DFT results

Compound & Symmetry & Functional & Result \\
\hline
orthorhombic SmGdCrNiSi4 (105) & Pmmn, orthorhombic & DFT-r2SCAN & surface formation energy 1.43 J/m² \\
tetragonal Fe3RuAl8 & P4_2/mnm, tetragonal & DFT-PBEsol & atomic volume 12.8 Å³ per atom \\